Calculations on one adsorbed Mo atom on an W(100) substrate with transition-state theory on PBEsol with r2SCAN+rVV10's prefactor (remark: the same calculation in r2SCAN+rVV10 missed its lab check on barriers; the prefactor is assumed, and may be tenfold off) yield a rate per path of exchange with a surface atom (25 °C) of 4.8e-23 s⁻¹, a rate per path of exchange with a surface atom (100 °C) of 5.2e-16 s⁻¹, a rate per path of exchange with a surface atom (250 °C) of 5.4e-08 s⁻¹ and a rate per path of exchange with a surface atom (400 °C) of 0.0015 s⁻¹.